Task: estimate the HSE result for a vacancy of O in rutile GeO2 in P42/mnm (charge +1, spin 1/2, about C2v symmetry, nucleus: O with 3 Ge at 1.88 to 1.91 Å, 1.88 Å from the atom with the most spin, mean of 2 alike) (remark: this charge is never the stable one).
Answer: principal component of A(¹⁷O) with the smallest absolute value -20.9 MHz, principal component of A(¹⁷O) with the second-largest magnitude -21.0 MHz, ¹⁷O principal hyperfine coupling constant (largest in magnitude) -32.1 MHz and core-polarization contribution to the ¹⁷O isotropic hyperfine coupling constant 2.51 MHz

Q: What does HSE give for the N-F pair (N_O–F_O) in bixbyite In₂O₃ (charge +1, spin 1/2, about C1 symmetry, nucleus: O with 4 In at 2.17 to 2.22 Å, 2.91 Å from the atom with the most spin)?
A: The principal component of A(¹⁷O) with the smallest absolute value is -1.22 MHz, the principal component of A(¹⁷O) with the second-largest magnitude is -1.84 MHz, the ¹⁷O principal hyperfine coupling constant (largest in magnitude) is -23.3 MHz and the core-polarization contribution to the ¹⁷O isotropic hyperfine coupling constant is 5.76 MHz.

Task: estimate the HSE result for interstitial Al in alpha-Al2O3 in R-3c (charge -2, spin 1/2, about C3 symmetry, nucleus: O with 3 Al at 1.75 to 1.80 Å, 2.96 Å from the atom with the most spin, mean of 3 alike) (remark: the state is in doubt).
Answer: principal component of A(¹⁷O) with the smallest absolute value -33.7 MHz, principal component of A(¹⁷O) with the second-largest magnitude -34.0 MHz, ¹⁷O principal hyperfine coupling constant (largest in magnitude) -55.1 MHz and core-polarization contribution to the ¹⁷O isotropic hyperfine coupling constant 4.93 MHz

Task: estimate the HSE result for Sn on the Hf site (Sn_Hf) in monoclinic HfO₂ in #14 (charge +1, spin 1/2, about C1 symmetry, nucleus: O with 1 Sn at 2.03 Å and 2 Hf at 2.05 to 2.15 Å, 2.73 Å from the atom with the most spin).
Answer: principal component of A(¹⁷O) with the smallest absolute value 0.97 MHz, principal component of A(¹⁷O) with the second-largest magnitude 1.42 MHz, ¹⁷O principal hyperfine coupling constant (largest in magnitude) -12.2 MHz and core-polarization contribution to the ¹⁷O isotropic hyperfine coupling constant 3.36 MHz

Q: What does HSE give for P on O's site in alpha-quartz SiO2 in P3221 (charge +1, spin 1, about C1 symmetry, nucleus: O with 2 Si at 1.59 to 1.64 Å, 3.09 Å from the atom with the most spin) (remark: the ground state is unsure)?
A: The principal component of A(¹⁷O) with the smallest absolute value is -5.60 MHz, the principal component of A(¹⁷O) with the second-largest magnitude is -6.07 MHz, the ¹⁷O principal hyperfine coupling constant (largest in magnitude) is -16.8 MHz and the core-polarization contribution to the ¹⁷O isotropic hyperfine coupling constant is 2.92 MHz.

Q: What does HSE give for an O monovacancy (V_O) in monoclinic Ga₂O₃ (charge +1, spin 1/2, on the O site with 3 Ga at a mean 1.91 Å, about Cs symmetry, nucleus: O with 4 Ga at 1.92 to 2.09 Å, 4.23 Å from the atom with the most spin) (remark: this charge is never the stable one)?
A: The principal component of A(¹⁷O) with the smallest absolute value is -21.5 MHz, the principal component of A(¹⁷O) with the second-largest magnitude is -21.9 MHz, the ¹⁷O principal hyperfine coupling constant (largest in magnitude) is -29.0 MHz and the core-polarization contribution to the ¹⁷O isotropic hyperfine coupling constant is 1.34 MHz.

Q: What does HSE give for the F-Si pair (Fᵢ–Si_Ga) in InGaZnO₄ in #10 (Ga and Zn ordered in rows, charge +1, spin 1/2, about C1 symmetry, nucleus: O with 1 Ga at 1.87 Å and 2 Zn at 1.96 to 2.05 Å, 2.25 Å from the atom with the most spin) (remark: a lower, rearranged state exists)?
A: The principal component of A(¹⁷O) with the smallest absolute value is -23.9 MHz, the principal component of A(¹⁷O) with the second-largest magnitude is -24.3 MHz, the ¹⁷O principal hyperfine coupling constant (largest in magnitude) is -185 MHz and the core-polarization contribution to the ¹⁷O isotropic hyperfine coupling constant is 45.9 MHz.

Task: estimate the HSE result for the vacancy-F pair (V_Zn–F_O) in ZnO (charge +1, spin 1, about Cs symmetry, nucleus: O with 4 Zn at 1.95 to 1.98 Å, 3.03 Å from the atom with the most spin, mean of 2 alike).
Answer: principal component of A(¹⁷O) with the smallest absolute value 0.98 MHz, principal component of A(¹⁷O) with the second-largest magnitude 1.05 MHz, ¹⁷O principal hyperfine coupling constant (largest in magnitude) -7.35 MHz and core-polarization contribution to the ¹⁷O isotropic hyperfine coupling constant 2.30 MHz

Task: estimate the HSE result for Cu on the Zr site (Cu_Zr) in m-ZrO₂ (charge +1, spin 1, about C1 symmetry, nucleus: O with 1 Cu at 1.84 Å and 2 Zr at 2.36 to 2.44 Å, with the most spin) (remark: a lower, rearranged state exists).
Answer: principal component of A(¹⁷O) with the smallest absolute value 31.8 MHz, principal component of A(¹⁷O) with the second-largest magnitude 33.6 MHz, ¹⁷O principal hyperfine coupling constant (largest in magnitude) -159 MHz and core-polarization contribution to the ¹⁷O isotropic hyperfine coupling constant 59.4 MHz

Q: What does HSE give for Cu on Ti's site in anatase TiO2 in I41/amd (charge +1, spin 2, about Cs symmetry, nucleus: O with 2 Ti at 1.89 to 1.96 Å and 1 Cu at 1.95 Å, 1.95 Å from the atom with the most spin, mean of 2 alike) (remark: a lower, rearranged state exists)?
A: The principal component of A(¹⁷O) with the smallest absolute value is -13.0 MHz, the principal component of A(¹⁷O) with the second-largest magnitude is -14.6 MHz, the ¹⁷O principal hyperfine coupling constant (largest in magnitude) is -31.0 MHz and the core-polarization contribution to the ¹⁷O isotropic hyperfine coupling constant is 5.39 MHz.

Q: What does HSE give for Cu on the Hf site (Cu_Hf) in HfZrO₄ in #7 (polar orthorhombic phase, Hf and Zr in alternate (001) planes, charge +2, spin 3/2, about C1 symmetry, nucleus: O with 1 Hf at 2.04 Å, 1 Zr at 2.15 Å and 1 O at 2.31 Å, 2.88 Å from the atom with the most spin) (remark: a lower, rearranged state exists)?
A: The principal component of A(¹⁷O) with the smallest absolute value is 22.3 MHz, the principal component of A(¹⁷O) with the second-largest magnitude is 23.0 MHz, the ¹⁷O principal hyperfine coupling constant (largest in magnitude) is -88.3 MHz and the core-polarization contribution to the ¹⁷O isotropic hyperfine coupling constant is 31.8 MHz.